{"compound": "amorphous SiO2 with 4.1 OH per nm²", "system": "MoO2Cl2 adsorbed on a full inhibitor layer of benzotriazole (bound by benzotriazole + OH* → C6H4N3* + H2O; 2.1 per nm²), less one molecule per cell,, 1.45 nm² cell, gas at 10 Pa", "method": "transition-state theory on optB88-vdW//r²SCAN+rVV10", "remark": "not checked against measurements; a better pose may have been missed; one patch of a glass that a learned potential made; the reference layer relaxed to a lower form; the slab has a lower form; with estimated vibrations", "lg θeq for molecular adsorption at 400 °C, with no reactions considered": -7.4}